First-principles data

monoclinic HfO2 [P21/c], C on O's site next to Sn on Hf's site, charge +4, at a 3-fold site of O, C1 symmetry by r²SCAN => ⟨d(C–O)⟩ over 3 O neighbors of the defect C 1.288 Å, total spin magnetic moment 0 μB
alpha-Al2O3 [R-3c], C on Al's site next to Zr on Al's site, charge +2, C3 symmetry by PBEsol at r2SCAN's lattice => ⟨d(C–O)⟩ over 3 O neighbors of the defect C 1.302 Å
alpha-quartz SiO2 [P3221], C on Si's site next to P on Si's site, charge +1, C1 symmetry by HSE06 at r2SCAN's lattice => ⟨d(C–O)⟩ over 3 O neighbors of the defect C 1.275 Å, minimum P-O bond distance at the defect site 1.459 Å